Lu3Y2Pt2In intermetallic (No. 108), H_i defect / r2SCAN meta-GGA / binding energy of one added H atom: 1.18 eV / volume that one added H atom takes up: -1.0 Å³ / change of the cell's net moment with one H atom added: -0.95 μB
Si: the Si(001) surface with 2 As and 4 H added, structure 4f42d2 / r2SCAN meta-GGA / energy from the start: -2.75 eV
U2RhGa8 intermetallic (No. 123) / r2SCAN meta-GGA / net moment: 0.00 μB/atom
RbAlW2O8 (P-3m1) / r2SCAN meta-GGA / volume: 16.8 Å³/atom